Simulation summary

LDA run on Ni2CuPb in I4/mmm, tetragonal finished: lowest q = 0 optical phonon frequency ν_opt (minus sign if imaginary) = 122.0 cm⁻¹
r2SCAN run on NaAgO2 in C2/c, monoclinic finished: average of the 6 shortest interatomic distances from the Na site = 2.448 angstrom
PBEsol run on LaZrZn6 in P-6m2, hexagonal finished: formation energy per atom = -0.22 eV per atom
r2SCAN run on LaPtSi in I4_1md, tetragonal finished: density of states within about 0.2 eV of the Fermi energy = 0.607 states/eV per atom
r2SCAN run on Al5InAs6 in P-31m, trigonal, -2% strain applied along the [1-100] axis finished: cell volume per atom = 18.9 Å^3/atom
AM05 run on BaRuNiAs2 in I-4m2 finished: formation energy per atom = -0.64 eV per atom
LDA run on CaMg2Pd3 in P4/mmm, tetragonal, using the CaMg2Ag3 cell parameters finished: density of states within about 0.2 eV of the Fermi energy = 0.416 states/eV per atom
GFN1-xTB (tight binding) run on Pt3Se8 in R-3, rhombohedral finished: cell volume per atom = 19.1 Å^3/atom